{"compound": "NaLi2Rh3Se6", "space_group": "R-3, no. 148", "method": "DFT-PBEsol", "bulk modulus B0 [GPa]": 61}
{"compound": "Sr2Nb2O7", "space_group": "C2/m, no. 12", "method": "DFT (r2SCAN)", "bulk modulus B0 [GPa]": 81}
{"compound": "Fe5Ga", "space_group": "P4/mmm, no. 123", "system": "cell parameters taken from Fe5Si", "method": "PET-OMat-S (machine-learned potential)", "bulk modulus B0 [GPa]": 132}
{"compound": "Sr2NiO4", "space_group": "Fd-3m, no. 227", "method": "SevenNet-l3i5 (machine-learned potential)", "bulk modulus B0 [GPa]": 92}